DFT results

δ-TiH2 (Fm-3m) | DFT (r2SCAN) | DOS within ~0.2 eV of E<sub>F</sub> 0.554 states/eV per atom | Fermi velocity averaged over the Fermi surface 1.958 10⁵ m/s | Drude plasma energy ħω_p averaged over directions 2.953 eV | ρ<sub>0λ</sub> averaged over transport directions 10.77 10⁻¹⁶ Ω m²
fcc rhodium metal, at 10 GPa | WC | DOS within ~0.2 eV of E<sub>F</sub> 1.201 states/eV per atom | Fermi velocity averaged over the Fermi surface 6.480 10⁵ m/s